formula	symmetry	functional	L* (CIELAB colour)	CIELAB red-green coordinate a*	color parameter b*	chroma in the CIE L*a*b* colour space
cubic Sr4AgIn12	Im-3m, No. 229	r2SCAN	89	2	3	3